formula & symmetry & case & method & ⁶⁹Ga nuclear quadrupole coupling eQV_zz/h [MHz] & atomic spin population (Voronoi partitioning) [electrons] \\
\hline
wurtzite GaN & P63mc & Fe on Ga's site next to a vacancy of Ga, charge -2, spin 3, about C1 symmetry, nucleus: Ga with 4 N at 1.90 to 1.96 Å, 3.17 Å from the atom with the most spin & DD-PBE0 on HSE06 geometries & -16.6 & 0.006 \\